Computed values

- CsCo2As2 (cesium cobalt arsenide) in I4/mmm: r2SCAN meta-GGA phonon-limited resistivity at 300 K along the most conductive direction (r2SCAN) 15.36 μΩ cm, resistivity ratio of the least conductive to the most conductive direction at the r2SCAN level 10.41, phonon contribution to the resistivity at 77 K (Ziman formula, r2SCAN meta-GGA) 3.32 μΩ cm, r2SCAN phonon-limited TCR at 300 K 0.37 % per K, electron transport lifetime τ_tr at 300 K (Drude model, r2SCAN) 24.4 fs, plasma energy ħω_p (r2SCAN) 3.02 eV
- intermetallic SrMg2Pd2 in I4/mmm: r2SCAN meta-GGA phonon-limited resistivity at 300 K along the most conductive direction (r2SCAN) 5.38 μΩ cm, resistivity ratio of the least conductive to the most conductive direction at the r2SCAN level 1.32, phonon contribution to the resistivity at 77 K (Ziman formula, r2SCAN meta-GGA) 1.14 μΩ cm, r2SCAN phonon-limited TCR at 300 K 0.358 % per K, electron transport lifetime τ_tr at 300 K (Drude model, r2SCAN) 27.0 fs, plasma energy ħω_p (r2SCAN) 5.31 eV
- CoNi2Be2Si2 (cobalt nickel beryllium silicide) in R-3m: r2SCAN meta-GGA phonon-limited resistivity at 300 K along the most conductive direction (r2SCAN) 4.71 μΩ cm, resistivity ratio of the least conductive to the most conductive direction at the r2SCAN level 1.59, phonon contribution to the resistivity at 77 K (Ziman formula, r2SCAN meta-GGA) 0.35 μΩ cm, phonon-limited TCR at 300 K 0.45 % per K, electron transport lifetime τ_tr at 300 K (Drude model, r2SCAN) 43.7 fs, plasma energy ħω_p (r2SCAN) 4.56 eV
- intermetallic Sc2TcAu in Fm-3m: r2SCAN meta-GGA phonon-limited resistivity at 300 K along the most conductive direction (r2SCAN) 7.03 μΩ cm, resistivity ratio of the least conductive to the most conductive direction at the r2SCAN level 1, phonon contribution to the resistivity at 77 K (Ziman formula, r2SCAN meta-GGA) 0.98 μΩ cm, r2SCAN phonon-limited TCR at 300 K 0.372 % per K, electron transport lifetime τ_tr at 300 K (Drude model, r2SCAN) 45.7 fs, plasma energy ħω_p (r2SCAN) 3.90 eV
- La2AlSi3 (lanthanum aluminum silicide) in Imm2: r2SCAN meta-GGA phonon-limited resistivity at 300 K along the most conductive direction (r2SCAN) 16.24 μΩ cm, resistivity ratio of the least conductive to the most conductive direction at the r2SCAN level 1.76, phonon contribution to the resistivity at 77 K (Ziman formula, r2SCAN meta-GGA) 2.89 μΩ cm, phonon-limited TCR at 300 K 0.38 % per K, electron transport lifetime τ_tr at 300 K (Drude model, r2SCAN) 14.2 fs, plasma energy ħω_p (r2SCAN) 3.92 eV
- intermetallic BaIn2Ga2 in I4/mmm: r2SCAN meta-GGA phonon-limited resistivity at 300 K along the most conductive direction (r2SCAN) 16.32 μΩ cm, resistivity ratio of the least conductive to the most conductive direction at the r2SCAN level 2.43, phonon contribution to the resistivity at 77 K (Ziman formula, r2SCAN meta-GGA) 4.12 μΩ cm, r2SCAN phonon-limited TCR at 300 K 0.346 % per K, Drude scattering time τ at 300 K 14.9 fs, plasma energy ħω_p (r2SCAN) 4.03 eV
- intermetallic HfAl2 in Cmmm: r2SCAN meta-GGA phonon-limited resistivity at 300 K along the most conductive direction (r2SCAN) 11.42 μΩ cm, resistivity ratio of the least conductive to the most conductive direction at the r2SCAN level 1.73, phonon contribution to the resistivity at 77 K (Ziman formula, r2SCAN meta-GGA) 1.97 μΩ cm, r2SCAN phonon-limited TCR at 300 K 0.381 % per K, electron transport lifetime τ_tr at 300 K (Drude model, r2SCAN) 20.9 fs, plasma energy ħω_p (r2SCAN) 3.96 eV
- intermetallic ScMgAu3 in I4mm: r2SCAN meta-GGA phonon-limited resistivity at 300 K along the most conductive direction (r2SCAN) 11.38 μΩ cm, resistivity ratio of the least conductive to the most conductive direction at the r2SCAN level 3.95, phonon contribution to the resistivity at 77 K (Ziman formula, r2SCAN meta-GGA) 3.02 μΩ cm, r2SCAN phonon-limited TCR at 300 K 0.35 % per K, electron transport lifetime τ_tr at 300 K (Drude model, r2SCAN) 12.5 fs, plasma energy ħω_p (r2SCAN) 5.09 eV